Compound	Symmetry	Case	Functional	Remark	Lower wavelength bound of a waveguide's anomalous-dispersion regime [nm]
KIn5S8	C2/m	-	MPB, on r2SCAN+rVV10 with the gap of HSE06	-	771
cubic SrTiO3	Pm-3m	gap: own	MPB, on r2SCAN with the gap of VASP's r2SCAN	-	844
Sr3Ga2As4	C2/c	-	MPB, on r2SCAN+rVV10 with the gap of HSE06	the shortest wavelength that was tried	1022
monoclinic double perovskite Sr2YNbO6	-	-	MPB, on r2SCAN with the gap of HSE06	-	634
Mg2CdO3	P-3m1	-	MPB, on r2SCAN with the gap of HSE06	-	721
Sn3GeO8	P3_221	-	MPB, on r2SCAN with the gap of HSE06	-	832
Pb5ZrTi4O15	Cmm2	-	MPB, on r2SCAN with the gap of HSE06	-	590
Mg3MoO6	R3	-	MPB, on r2SCAN with the gap of HSE06	-	771
Ruddlesden-Popper Ba3Zr2S7	I4/mmm	-	MPB, on r2SCAN+rVV10 with the gap of HSE06	the shortest wavelength that was tried	1108
wurtzstannite Cu2ZnSiSe4	-	-	MPB, on r2SCAN+rVV10 with the gap of HSE06	-	836
SrGeTeO6	P312	gap: own	MPB, on PBEsol	-	743
MgSn2O5	Cmcm	-	MPB, on r2SCAN with the gap of HSE06	-	682
Sr3Zr2O7	Cmcm	gap: own	MPB, on r2SCAN	-	673
K2Mo2O7	P-1	-	MPB, on r2SCAN with the gap of HSE06	-	726
PbTi2O6	Pbcn	-	MPB, on r2SCAN with the gap of HSE06	-	707
ZnInAsSe	Pmn2_1	-	MPB, on r2SCAN with the gap of HSE06	-	1445